{"formula": "HgReO3", "sg": "Pm-3m, cubic", "case": "Ga on the Re site (Ga_Re), 1/8 substitution", "xc": "r²SCAN+D3(BJ)+SOC", "remark": "doubtful: it includes the strain energy of another functional's geometry", "substitution energy [eV]": -1.17}
{"formula": "B2CSe", "case": "two-dimensional crystal", "xc": "LDA", "remark": "doubtful", "electron affinity [eV]": 3.53}
{"formula": "barium germanate(001)", "sg": "P212121, orthorhombic", "case": "12.8 Å thick", "xc": "r²SCAN", "ionization potential [eV]": 5.42}
{"formula": "NbMoS2Se2", "sg": "P-6m2", "xc": "PBE+D3(BJ)", "lattice constant a [Å]": 3.290, "lattice constant c [Å]": 12.22}
{"formula": "ordered Ti4CSe0.5S0.5", "sg": "C222, orthorhombic", "xc": "PBE", "density of states within about 0.4 eV of the Fermi level [states/eV per atom]": 0.805, "energy of mixing from Ti4CS and Ti4CSe in the I-4m2 structure [meV/atom]": -1.656}
{"formula": "In4GaAlAs2P4", "sg": "Cm", "xc": "PBE", "formation energy [eV/atom]": -0.29}
{"formula": "Ti4NbReIr2", "sg": "R-3m, rhombohedral", "case": "neutral Ti vacancy (V_Ti) (14-fold site), 32 atoms per supercell, pure elements as reference", "xc": "LDA", "formation energy [eV]": 1.49}
{"formula": "Sb2S3", "sg": "C2/m", "case": "sheet, 1 layer", "xc": "PBE+D3(BJ)", "mean distance to the nearest neighbour [Å]": 2.503, "height between the outermost atoms [Å]": 6.653, "lattice constant a [Å]": 3.785, "lattice constant b [Å]": 13.94}
{"formula": "B3 zinc(II) oxide(110)", "case": "8.2 Å thick", "xc": "PBE0@PBE", "calculated smallest direct gap [eV]": 3.558, "lab value": "bulk ZnO (zinc blende, F-43m): band gap = 3.27 eV"}
{"formula": "GeSb2Se2Te2", "sg": "R3m", "case": "sheet, 2 layers", "xc": "TPSS", "remark": "doubtful: the gap is so narrow that the bands may be crossed or inverted", "calculated smallest direct gap [eV]": 0.157}
{"formula": "ordered Zr0.5Ti0.5O2", "sg": "C2/m, monoclinic", "xc": "PBE", "shortest distance between two atoms [Å]": 1.940}
{"formula": "Ni2AuSn(110)", "sg": "Fm-3m, cubic", "case": "4.3 Å thick", "xc": "PBE", "work function [eV]": 4.64}
{"formula": "RuFe2Ni", "sg": "P4/mmm, tetragonal", "xc": "PBE", "elastic constant C12 [GPa]": 187.1, "elastic constant C13 [GPa]": 127.7, "elastic constant C33 [GPa]": 140.2, "elastic constant C44 [GPa]": 95.83, "largest spin moment on one atom [μB]": 2.740, "Poisson's ratio (Hill average)": 0.364}
{"formula": "TiVGe2Si2", "sg": "F222", "case": "neutral Ge-on-Ti antisite, 36-atom cell", "xc": "PBEsol", "density of states within about 0.4 eV of the Fermi level [states/eV per atom]": 0.426}
{"formula": "TaNbO5", "sg": "Cm", "case": "(010) surface, 7.7 Å film", "xc": "PBEsol", "calculated band gap [eV]": 2.44}
{"formula": "Ni3Fe(100)", "sg": "I4/mmm, tetragonal", "case": "3.5 Å thick", "xc": "PBEsol", "magnetic moment [μB/atom]": 1.28}
{"formula": "Ba2MgInSi2", "sg": "Pmm2, orthorhombic", "xc": "PBEsol", "lattice constant a [Å]": 4.553, "lattice constant b [Å]": 4.936, "lattice constant c [Å]": 7.897, "density [g/cm³]": 4.397, "mean distance to the nearest neighbour [Å]": 2.941, "mean distance from Si to its 3 nearest neighbours [Å]": 2.631}
{"formula": "hexagonal PtSn", "xc": "optB88-vdW", "calculated band gap [eV]": 0.00, "lab value": "band gap = 0 eV (B8_1, a metal, no gap)"}
{"formula": "Bi2SbAsS3Te3", "case": "two-dimensional crystal", "xc": "PBE", "remark": "doubtful", "ionization potential [eV]": 5.99}
{"formula": "InLiO(110)", "sg": "P4/mmm, tetragonal", "case": "6.4 Å thick", "xc": "PBE", "work function [eV]": 3.81}
{"formula": "MoRuN2", "sg": "P63/mmc, hexagonal", "xc": "LDA", "density of states within about 0.4 eV of the Fermi level [states/eV per atom]": 0.733}
{"formula": "SnGeO4", "sg": "P21212", "case": "(010) surface, 5.1 Å film", "xc": "PBE", "electron affinity [eV]": 6.55}
{"formula": "LuYO3", "sg": "P2/m, monoclinic", "xc": "vdW-DF", "remark": "doubtful: it includes the strain energy of another functional's geometry", "formation energy [eV/atom]": -3.83}
{"formula": "AgSbBr4", "sg": "P2/m, monoclinic", "case": "neutral Ag vacancy (V_Ag), simulation box of 24 atoms", "xc": "PBE+D3(BJ)", "mean outward shift of the defect site's first shell of neighbours [Å]": 0.004, "largest shift of a host atom [Å]": 0.177}
{"formula": "ordered SnS1.5Te0.5", "sg": "P3m1, trigonal", "case": "neutral Sn vacancy (V_Sn) (next to 6 S), simulation box of 24 atoms", "xc": "LAK", "remark": "doubtful: the cell, or its vacuum, may be too small for this result", "density of states within about 0.4 eV of the Fermi level [states/eV per atom]": 0.218}
{"formula": "In4PSb3", "sg": "Amm2", "xc": "r²SCAN", "volume [Å³/atom]": 32.7}
{"formula": "CuPt-ordered In0.5Al0.5P(11-20)", "case": "4.0 Å thick", "xc": "LDA", "electron affinity [eV]": 3.83}
{"formula": "FeCoNiPt", "sg": "Imm2, orthorhombic", "xc": "PBEsol", "formation energy [eV/atom]": -0.07}
{"formula": "CsGaSe3(010)", "sg": "P21/c, monoclinic", "case": "19.2 Å thick", "xc": "PBE0@PBE", "ionization potential [eV]": 5.33}
{"formula": "magnesium metasilicate", "sg": "C2/m, monoclinic", "case": "neutral O vacancy (V_O) (next to 1 Si), simulation box of 30 atoms", "xc": "HSE06@PBE", "calculated widest gap near the Fermi level [eV]": 4.339, "calculated gap between filled and empty levels [eV]": 4.339, "lab value": "undoped MgSiO3 (enstatite, Pbca): band gap = 8.8 eV (300 K, normal-incidence specular reflectance)"}
{"formula": "sodium bismuth fluoride(11-20)", "sg": "R-3m, rhombohedral", "case": "4.0 Å thick", "xc": "LDA", "electron affinity [eV]": 2.46}
{"formula": "Ga3As2Sb", "sg": "Cm, monoclinic", "case": "neutral Sb-on-As antisite defect (Sb_As) (site 1 of 4), simulation box of 36 atoms", "xc": "r²SCAN", "mean outward shift of the defect site's first shell of neighbours [Å]": 0.131, "largest shift of a host atom [Å]": 0.151}